Q: What does r2SCAN + SOC give for holes in Be2Sn2As3P [C2] (remark: The undoped crystal's own electrons and holes change the coefficient by 10 μV/K or more up to 10¹⁸ per cm³ at 900 K, and the second set's often at heavier doping and lower temperature too. Those values hang on the gap, and on giving electrons and holes the same relaxation time. r2SCAN usually makes a gap too narrow. HSE06 gives these bands a gap of 1.26 eV)?
A: The Seebeck coefficient (1e+18 cm⁻³ doping, 900 K) is 548 μV/K, the Seebeck coefficient (1e+19 cm⁻³ doping, 900 K) is 413 μV/K, the Seebeck coefficient (1e+20 cm⁻³ doping, 900 K) is 233 μV/K and the Seebeck coefficient (1e+21 cm⁻³ doping, 900 K) is 100 μV/K.

Q: What does HSE06 + SOC give for p-type conduction in ordered Ga₀.₇₅Al₀.₂₅P [P4̄3m]?
A: The Seebeck coefficient (1e+18 cm⁻³ doping, 900 K) is 693 μV/K, the Seebeck coefficient (1e+19 cm⁻³ doping, 900 K) is 495 μV/K, the Seebeck coefficient (1e+20 cm⁻³ doping, 900 K) is 300 μV/K and the Seebeck coefficient (1e+21 cm⁻³ doping, 900 K) is 125 μV/K.

Q: What does HSE06 + SOC give for n-type carriers in SrMgO₂ (strontium magnesium oxide) [Pnma]?
A: The Seebeck coefficient (1e+18 cm⁻³ doping, 900 K) is -511 μV/K, the Seebeck coefficient (1e+19 cm⁻³ doping, 900 K) is -315 μV/K and the Seebeck coefficient (1e+20 cm⁻³ doping, 900 K) is -139 μV/K.

Task: estimate the HSE06 + SOC result for p-type conduction in BaSr₃Ti₄O₁₂ (barium strontium titanium oxide) [I4mm].
Answer: Seebeck coefficient (1e+18 cm⁻³ doping, 900 K) 811 μV/K, Seebeck coefficient (1e+19 cm⁻³ doping, 900 K) 613 μV/K, Seebeck coefficient (1e+20 cm⁻³ doping, 900 K) 416 μV/K and Seebeck coefficient (1e+21 cm⁻³ doping, 900 K) 227 μV/K